Computed values

Task: estimate the transition-state theory on ωB97M-V//r2SCAN+rVV10 result for the reaction O-H* + Si(nPr)Cl3 → O-Si(nPr)Cl2* + HCl (Si(nPr)Cl3 = trichloro(propyl)silane) on amorphous Al2O3 with 7.2 OH/nm² (surface cell area 1.11 nm², p = 10 Pa) (remark: not checked against measurements; one patch of a glass that a learned potential made; other bonds change too; the slab has a lower form).
Answer: activation energy from the local Arrhenius slope for gaseous product desorption at 250 °C 0.34 eV and log10 k in s⁻¹ for the product desorption step at 250 °C 11.9